First-principles data

formula; symmetry; theory; result
β-MoSi2; P6222; DFT-r2SCAN; calculated minimum direct band gap 0.70 eV
Te₂O₅; P2₁; derived from AMSET without the carriers' screening of phonons (r2SCAN's bands fitted to HSE06's, with spin-orbit coupling), and from the phonons' Boltzmann equation (r2SCAN); peak n-type ZT at 900 K with the lattice thermal conductivity scaled from 300 K 0.107
AlGeO₃; C2/m; DFT-r2SCAN; net magnetic moment μ 0.00 μB per atom
RbSr(CO3)F; P-6m2; DFT-r2SCAN; bulk modulus B_0 50 GPa